Simulation summary

We ran a collision-limit estimate on r²SCAN-D4//PBE0-D3(BJ) on the gas-phase reaction Ba(OAc)2 → Ba(OAc) + OAc (remark: not checked against measurements) and found that its log10 of an upper bound on the high-pressure rate constant in s⁻¹ (200 °C) is -35.2, its log10 of an upper bound on the high-pressure rate constant in s⁻¹ (300 °C) is -25.8 and its log10 of an upper bound on the high-pressure rate constant in s⁻¹ (400 °C) is -19.2.
We ran a collision-limit estimate on PBE0-D3(BJ) on the gas-phase reaction SbH2(iBu) → SbH2 + iBu (remark: not checked against measurements) and found that its log10 of an upper bound on the high-pressure rate constant in s⁻¹ (200 °C) is -5.6, its log10 of an upper bound on the high-pressure rate constant in s⁻¹ (300 °C) is -1.4 and its log10 of an upper bound on the high-pressure rate constant in s⁻¹ (400 °C) is 1.6.
We ran a collision-limit estimate on ωB97M-V//PBE0-D3(BJ) on the gas-phase reaction VCl3I → VCl3 + I (remark: not checked against measurements; unsure, as CCSD(T) disagrees) and found that its log10 of an upper bound on the high-pressure rate constant in s⁻¹ (200 °C) is 2.9, its log10 of an upper bound on the high-pressure rate constant in s⁻¹ (300 °C) is 5.3 and its log10 of an upper bound on the high-pressure rate constant in s⁻¹ (400 °C) is 6.9.
When the gas-phase reaction YCl2(NHMe) → YCl2 + NHMe is calculated with a collision-limit estimate on ωB97M-V//PBE0-D3(BJ) (remark: not checked against measurements), the log10 of an upper bound on the high-pressure rate constant in s⁻¹ (200 °C) is -24.8, the log10 of an upper bound on the high-pressure rate constant in s⁻¹ (300 °C) is -17.2 and the log10 of an upper bound on the high-pressure rate constant in s⁻¹ (400 °C) is -11.9.